DFT results

CsRbK₂Lu₄P₄O₂ (space group No. 38) / HSE / density: 5.329 g/cm³ / mean distance to the nearest neighbour: 2.695 Å / lattice constant a: 6.406 Å / lattice constant b: 6.407 Å / lattice constant c: 17.50 Å / mean distance from Rb to its 14 nearest neighbours: 3.789 Å
SrCaSb₂O₂Se₃ (space group No. 8) / r²SCAN / density: 5.104 g/cm³ / mean distance to the nearest neighbour: 2.361 Å / lattice constant a: 13.31 Å / lattice constant b: 3.986 Å / lattice constant c: 9.369 Å / β of the conventional cell: 123.1 °
ZrTi₃V₈N₄ (space group No. 107) / r²SCAN / density: 6.007 g/cm³ / mean distance to the nearest neighbour: 2.141 Å / lattice constant a: 4.358 Å / lattice constant c: 20.33 Å / mean distance from Ti to its 5 nearest neighbours: 2.162 Å / mean distance from Zr to its 5 nearest neighbours: 2.180 Å
Na₃PS₄ (space group No. 31) / HSE / density: 1.825 g/cm³ / mean distance to the nearest neighbour: 2.293 Å / lattice constant a: 8.422 Å / lattice constant b: 7.279 Å / lattice constant c: 6.773 Å / mean distance from P to its 4 nearest neighbours: 2.039 Å [experimental value: Na3PS4 (cubic, I-43m): density 2.2 g/cm³ (approximate value)]
CuRhCo₁₂Pd₂ (space group No. 44) / GGA-PBEsol / density: 9.998 g/cm³ / mean distance to the nearest neighbour: 2.454 Å / lattice constant a: 5.070 Å / lattice constant b: 8.109 Å / lattice constant c: 8.778 Å / mean distance from Rh to its 12 nearest neighbours: 2.541 Å
CsRb₂Ag₃BiSb (space group No. 160) / HSE / density: 5.435 g/cm³ / mean distance to the nearest neighbour: 3.180 Å / lattice constant a: 6.574 Å / lattice constant c: 23.46 Å / mean distance from Bi to its 3 nearest neighbours: 2.795 Å / mean distance from Sb to its 3 nearest neighbours: 2.717 Å
Ba₄Sr₂N₃H₃ (space group No. 12) / HSE / density: 4.876 g/cm³ / mean distance to the nearest neighbour: 2.678 Å / lattice constant a: 6.644 Å / lattice constant b: 11.61 Å / lattice constant c: 6.797 Å / β of the conventional cell: 90.83 °
Li₉Si₂Ge (space group No. 71) / GGA-PBEsol / density: 1.813 g/cm³ / mean distance to the nearest neighbour: 2.655 Å / lattice constant a: 4.351 Å / lattice constant b: 6.173 Å / lattice constant c: 13.05 Å / mean distance from Si to its 8 nearest neighbours: 2.662 Å
Sr₂Zn₂In₃Ga₃ (space group No. 5) / r²SCAN / density: 6.102 g/cm³ / mean distance to the nearest neighbour: 2.784 Å / lattice constant a: 6.402 Å / lattice constant b: 11.40 Å / lattice constant c: 6.410 Å / β of the conventional cell: 90.33 °
Cd₂SnSe₃S (space group No. 8) / HSE / density: 4.910 g/cm³ / mean distance to the nearest neighbour: 2.506 Å / mean distance from Se to its 3 nearest neighbours: 2.622 Å / mean distance from S to its 3 nearest neighbours: 2.511 Å
K₈Na₄P₂BiSb (space group No. 44) / GGA-PBEsol / density: 2.453 g/cm³ / mean distance to the nearest neighbour: 3.246 Å / lattice constant a: 5.427 Å / lattice constant b: 21.18 Å / lattice constant c: 9.394 Å / mean distance from Sb to its 3 nearest neighbours: 3.114 Å
Ta4Pt4Al3In (space group P-43m) / HSE / density: 12.62 g/cm³ / mean distance to the nearest neighbour: 2.610 Å / lattice constant a: 6.070 Å / mean distance from Al to its 4 nearest neighbours: 2.610 Å / mean distance from In to its 4 nearest neighbours: 2.686 Å